Computed values

compound, symmetry, system, theory, remark, electron band mass [m_e]
Sn2SSe3, C2/m, -1% equibiaxial strain in (100), PBEsol+D3, doubtful, 0.29
Cd3Hg3Be5ZnS12, P31m, -, GLLB-SC, -, 0.23
GaAlN2, P3m1, +3% equibiaxial strain in (0001), PBE, -, 0.24
Hf2ZrSnSe8, I-42m, -, mBJ, -, 0.66